Simulation summary

[a mean-field microkinetic model on RPBE//rev-vdW-DF2 (worse than guessing on published processes)] ruthenium thermal ALD on Ru(0001), metal precursor [RuCl2(CO)3]2, co-reactant N2H4, doses: 10 Pa for 2 s then 100 Pa for 10 s, with 5 s purges (remark: this model missed its lab check; depends on steps whose barriers are unknown; the model has no sink for the precursor's carbon, so any that stays limits growth; no growth of Ru; that may be false, as this functional puts deposition too far uphill): net Ru growth per cycle (100 °C) = 0.00 atoms/nm², net Ru growth per cycle (200 °C) = 0.00 atoms/nm², net Ru growth per cycle (300 °C) = 0.077 atoms/nm²